Compound & Symmetry & Case & Theory & Surface energy [J/m²] \\
\hline
RuIr4 (110) surface & I4/m & 8.5 Å thick & PBEsol & 3.67 \\